HSE06 predicts that interstitial C near the interface of SiO2 on the polar faces of 4H-SiC (model 3) (0.6 Å into the amorphous SiO2 from interface 2, the C face, (000-1), of 4H-SiC against SiO2, bonded to 1 C + 1 O at charge +2, bonded to 1 C + 1 H + 1 O + 1 Si at charge -2) (remark: one site in one model; includes a wider rearrangement of the stack; this method missed its lab check) has a (+2/0) charge transition level above the VBM of 4H-SiC of 0.65 eV, a depth of the +2/0 charge transition level below the conduction band edge of 4H-SiC of 2.49 eV, a (+2/0) charge transition level above the VBM of amorphous SiO2 of 3.27 eV and an E_CBM(a-SiO2) − ε(+2/0) of 4.21 eV.